Simulation summary

gas-phase protonolysis Sb(N(CH3)2)3 + CH3OH → Sb(N(CH3)2)2(CH3O) + HN(CH3)2 by PW6B95-D3(BJ)//ωB97X-D3(BJ) => enthalpy change of the reaction at 298 K -33.8 kJ mol⁻¹
β-Si3N4(0001) with OH and NH coverages of 6.0 and 6.0 nm⁻², etch step (*N)2Si(OH)2 + H2O(g) → (*N)Si(OH)3 + *NH (H2O breaking the Si-N back bond, with a neighbouring group of the surface as the proton's relay; once the site has reacted with 1 H2O; the site also has a dative bond to *NH2), 1.50 nm² cell by r2SCAN+rVV10 (remark: includes the relief of any strain from the step before; other bonds change too; the surface is metastable, as it has a lower form; charges from the smooth valence density) => total Bader charge of the gas-derived atoms in the adsorbed product state -0.32 e